crystal	system	functional	remark	C_Q (e²qQ/h) of ⁷¹Ga [MHz]	EFG tensor asymmetry
a-InGaZnO4 (cooling rate 3 K/ps)	Ga atom (bonded to 4 O; 3.78 Å from the defect) at an O vacancy (charge +2; the missing O was bonded to 1 In and 2 Ga; nearest metals Ga at 2.2 Å, In at 2.5 Å, Ga at 2.7 Å, Ga at 3.2 Å and In at 3.7 Å)	DFT-r2SCAN	such values missed their lab check; a learned potential made the glass; includes a lasting rearrangement of the glass	6.2	0.66